First-principles data

Dy2FeN3 in Immm, interstitial F by DFT (PBEsol) (remark: with one N atom pushed out of its site) → volume that one added F atom takes up 12.4 Å³
Ta₂MgN₄ in #63, fluorine interstitial defect by r2SCAN meta-GGA (remark: with one N atom pushed out of its site) → volume that one added F atom takes up 12.2 Å³
antifluorite dimagnesium germanide in #225, fluorine interstitial defect by r2SCAN meta-GGA → volume that one added F atom takes up 4.9 Å³, change of the cell's net moment with one F atom added 0.00 μB
ZnRuO4 in P2/c, interstitial F by r2SCAN meta-GGA (remark: with one O atom pushed out of its site) → volume that one added F atom takes up 15.9 Å³
D03 CoFe₃, fluorine interstitial defect by r2SCAN meta-GGA → volume that one added F atom takes up 15.5 Å³, change of the cell's net moment with one F atom added 1.76 μB
Cu₄UThSi₄ in #123, fluorine interstitial defect by r2SCAN meta-GGA → volume that one added F atom takes up 13.6 Å³, change of the cell's net moment with one F atom added 0.05 μB
MoHf₃C₄ in #166, fluorine interstitial defect by r2SCAN meta-GGA (remark: with one C atom pushed out of its site) → volume that one added F atom takes up 16.6 Å³
Ta₂HfN in #129, fluorine interstitial defect by r2SCAN meta-GGA → volume that one added F atom takes up 5.4 Å³, change of the cell's net moment with one F atom added 0.00 μB
Ba4Ta2O9 in P63/m, interstitial F by r2SCAN meta-GGA → volume that one added F atom takes up -16.8 Å³, change of the cell's net moment with one F atom added 1 μB